First-principles data

| Formula | Symmetry | Case | Theory | Remark | Distance from the O defect atom to the nearest Ni site of the perfect lattice [Å] |
|---|---|---|---|---|---|
| orthorhombic nickel monosilicide | #62 | interstitial oxygen (Oᵢ), after kicking one nickel atom out of its site | DFT (r2SCAN) | another form may be the real one; another form has nearly the same energy | 1.17 |